GFN1-xTB (tight binding) run on Si3Ge2C in Cmc21 finished: Hill-averaged shear modulus G_H = 56.01 GPa, Hill-averaged Young's modulus = 143.8 GPa, energy of mixing ΔE_mix (reference states: SiC and SiGe, both in space group P63mc) = 34.79 meV per atom, VRH Poisson's ratio = 0.283, Vickers hardness H_V from an empirical formula = 8.458 GPa, longitudinal wave speed c_L in a polycrystal = 7.083 km/s
SevenNet-l3i5+D3(BJ) (machine-learned potential) run on B₇N₄P₃ in Imm2 (remark: doubtful: it relaxed to a cell whose proportions differ from the given one's by over 8%) finished: Hill-averaged shear modulus G_H = 167.3 GPa, Hill-averaged Young's modulus = 411.9 GPa, VRH Poisson's ratio = 0.231, Vickers hardness H_V from an empirical formula = 25.26 GPa
MACE-MPA-0 (machine-learned potential) run on Rh₃ZrGe₂ in P6₃/mmc finished: Hill-averaged shear modulus G_H = 65.15 GPa, Hill-averaged Young's modulus = 176.6 GPa, elastic stiffness constant C11 = 303.0 GPa, elastic stiffness constant C12 = 186.2 GPa, elastic stiffness constant C13 = 146.9 GPa, elastic stiffness constant C33 = 277.4 GPa
PET-OMat-S (machine-learned potential) run on Mn₂WSi in Cmmm finished: Hill-averaged shear modulus G_H = 127.3 GPa, Hill-averaged Young's modulus = 330.5 GPa, elastic stiffness constant C11 = 428.1 GPa, elastic stiffness constant C12 = 203.7 GPa, elastic stiffness constant C13 = 181.8 GPa, elastic stiffness constant C33 = 462.2 GPa
PBEsol run on In₅PAs₄ in Imm2 finished: Hill-averaged shear modulus G_H = 27.92 GPa, Hill-averaged Young's modulus = 72.33 GPa, VRH Poisson's ratio = 0.295, Vickers hardness H_V from an empirical formula = 4.216 GPa, longitudinal wave speed c_L in a polycrystal = 4.192 km/s, speed of sound (shear waves, polycrystal) = 2.260 km/s
PET-OMAD-S (machine-learned potential) run on Sn₂Ti₃Zr₃ in Pm finished: Hill-averaged shear modulus G_H = 45.60 GPa, Hill-averaged Young's modulus = 119.7 GPa, max. Γ phonon freq. (computed cell) = 227.5 cm^-1, energy of mixing ΔE_mix (reference states: Ti₃Sn and Zr₃Sn, both in space group Pmmn) = 33.24 meV per atom, VRH Poisson's ratio = 0.313, longitudinal wave speed c_L in a polycrystal = 4.913 km/s
MACE-MPA-0 (machine-learned potential) run on PbHgNaSb in F4̄3m finished: Hill-averaged shear modulus G_H = 7.00 GPa, Hill-averaged Young's modulus = 19.44 GPa, elastic stiffness constant C11 = 35.19 GPa, elastic stiffness constant C12 = 26.06 GPa, elastic stiffness constant C44 = 9.32 GPa, VRH Poisson's ratio = 0.389
PET-MAD-S 1.6+D3(BJ) (machine-learned potential) run on Sn3S5Se in Cm finished: Hill-averaged shear modulus G_H = 21.70 GPa, Hill-averaged Young's modulus = 54.95 GPa, max. Γ phonon freq. (computed cell) = 343.2 cm^-1, VRH Poisson's ratio = 0.266
EAM (force field) run on Ti2Pd2Ag in P4/mbm finished: Hill-averaged shear modulus G_H = 25.82 GPa, Hill-averaged Young's modulus = 72.18 GPa, elastic stiffness constant C11 = 133.3 GPa, elastic stiffness constant C12 = 111.9 GPa, elastic stiffness constant C13 = 107.2 GPa, elastic stiffness constant C33 = 141.8 GPa
PET-MAD-S 1.6 (machine-learned potential) run on Ba6Mg6AsP5H6 in P31m finished: Hill-averaged shear modulus G_H = 26.61 GPa, Hill-averaged Young's modulus = 65.48 GPa, max. Γ phonon freq. (computed cell) = 1150 cm^-1, energy of mixing ΔE_mix (reference states: BaMgAsH and BaMgPH, both in space group P3m1) = 0.267 meV per atom, VRH Poisson's ratio = 0.230, longitudinal wave speed c_L in a polycrystal = 4.438 km/s
SevenNet-0 (machine-learned potential) run on LiCsTeCl₆ in P312 finished: Hill-averaged shear modulus G_H = 4.95 GPa, Hill-averaged Young's modulus = 13.37 GPa, elastic stiffness constant C11 = 23.34 GPa, elastic stiffness constant C12 = 13.03 GPa, elastic stiffness constant C13 = 11.52 GPa, elastic stiffness constant C33 = 17.91 GPa
SevenNet-0 (machine-learned potential) run on Ag₂Ge₄As₃P₃ in P1 finished: Hill-averaged shear modulus G_H = 12.25 GPa, Hill-averaged Young's modulus = 33.90 GPa, max. Γ phonon freq. (computed cell) = 325.2 cm^-1, energy of mixing ΔE_mix (reference states: AgGe₂P₃ and AgGe₂As₃, both in space group Cc) = -10.76 meV per atom, VRH Poisson's ratio = 0.384, longitudinal wave speed c_L in a polycrystal = 3.602 km/s
MEAM (force field) run on Co₉Fe in P6̄m2 finished: Hill-averaged shear modulus G_H = 82.35 GPa, Hill-averaged Young's modulus = 216.9 GPa, elastic stiffness constant C11 = 315.3 GPa, elastic stiffness constant C12 = 144.4 GPa, elastic stiffness constant C13 = 127.6 GPa, elastic stiffness constant C33 = 349.9 GPa
MACE-MPA-0 (machine-learned potential) run on Co₂SrPAs in I4mm finished: Hill-averaged shear modulus G_H = 36.68 GPa, Hill-averaged Young's modulus = 96.31 GPa, elastic stiffness constant C11 = 157.8 GPa, elastic stiffness constant C12 = 53.80 GPa, elastic stiffness constant C13 = 63.89 GPa, elastic stiffness constant C33 = 104.5 GPa
PBEsol run on GaAl₂InP₃Sb in Pm finished: Hill-averaged shear modulus G_H = 36.51 GPa, Hill-averaged Young's modulus = 93.18 GPa, max. Γ phonon freq. (computed cell) = 427.8 cm^-1, energy of mixing ΔE_mix (reference states: InGa₃P₃Sb and InAl₃P₃Sb, both in space group Pm) = 2.322 meV per atom, VRH Poisson's ratio = 0.276, Vickers hardness H_V from an empirical formula = 5.513 GPa
PET-OMat-S (machine-learned potential) run on Ca2Ni2Zn in Immm finished: Hill-averaged shear modulus G_H = 29.68 GPa, Hill-averaged Young's modulus = 76.58 GPa, VRH Poisson's ratio = 0.290, longitudinal wave speed c_L in a polycrystal = 4.701 km/s, speed of sound (shear waves, polycrystal) = 2.556 km/s, θ_D from the mean sound velocity = 316.9 K
SevenNet-0 (machine-learned potential) run on InPt₂Ca in P6₃/mmc finished: Hill-averaged shear modulus G_H = 20.98 GPa, Hill-averaged Young's modulus = 58.19 GPa, elastic stiffness constant C11 = 131.2 GPa, elastic stiffness constant C12 = 95.66 GPa, elastic stiffness constant C13 = 62.79 GPa, elastic stiffness constant C33 = 95.65 GPa
MACE-MPA-0 (machine-learned potential) run on Al₄CrHf in Pmma finished: Hill-averaged shear modulus G_H = 50.93 GPa, Hill-averaged Young's modulus = 131.2 GPa, VRH Poisson's ratio = 0.288, longitudinal wave speed c_L in a polycrystal = 5.469 km/s, speed of sound (shear waves, polycrystal) = 2.986 km/s, θ_D from the mean sound velocity = 390.2 K
EAM (force field) run on Co3Pt2Ni4 in C2/m finished: Hill-averaged shear modulus G_H = 62.96 GPa, Hill-averaged Young's modulus = 170.9 GPa, VRH Poisson's ratio = 0.357, longitudinal wave speed c_L in a polycrystal = 4.698 km/s, speed of sound (shear waves, polycrystal) = 2.215 km/s, θ_D from the mean sound velocity = 328.5 K
PET-OMAD-S+D3(BJ) (machine-learned potential) run on Mg2GaPN4 in Pmn21 finished: Hill-averaged shear modulus G_H = 81.62 GPa, Hill-averaged Young's modulus = 210.6 GPa, VRH Poisson's ratio = 0.290, longitudinal wave speed c_L in a polycrystal = 8.370 km/s, speed of sound (shear waves, polycrystal) = 4.549 km/s, θ_D from the mean sound velocity = 683.5 K
PET-OMat-S (machine-learned potential) run on NiMg₂Si in P6₃/mmc finished: Hill-averaged shear modulus G_H = 66.94 GPa, Hill-averaged Young's modulus = 156.7 GPa, elastic stiffness constant C11 = 212.4 GPa, elastic stiffness constant C12 = 60.17 GPa, elastic stiffness constant C13 = 31.99 GPa, elastic stiffness constant C33 = 99.19 GPa
SevenNet-l3i5+D3(BJ) (machine-learned potential) run on Cd8O2Se5S in P1 finished: Hill-averaged shear modulus G_H = 11.89 GPa, Hill-averaged Young's modulus = 33.46 GPa, max. Γ phonon freq. (computed cell) = 373.4 cm^-1, energy of mixing ΔE_mix (reference states: Cd₄OS₃ and Cd₄OSe₃, both in space group Pmn21) = 0.073 meV per atom, VRH Poisson's ratio = 0.407, longitudinal wave speed c_L in a polycrystal = 3.640 km/s
SevenNet-l3i5 (machine-learned potential) run on TiMnRh2 in P4/mmm finished: Hill-averaged shear modulus G_H = 42.99 GPa, Hill-averaged Young's modulus = 121.1 GPa, elastic stiffness constant C11 = 259.1 GPa, elastic stiffness constant C12 = 212.8 GPa, elastic stiffness constant C13 = 201.3 GPa, elastic stiffness constant C33 = 249.8 GPa
MACE-MPA-0 (machine-learned potential) run on Al₂Se₂Te in Immm finished: Hill-averaged shear modulus G_H = 25.06 GPa, Hill-averaged Young's modulus = 63.27 GPa, VRH Poisson's ratio = 0.263, longitudinal wave speed c_L in a polycrystal = 4.081 km/s, speed of sound (shear waves, polycrystal) = 2.316 km/s, θ_D from the mean sound velocity = 265.3 K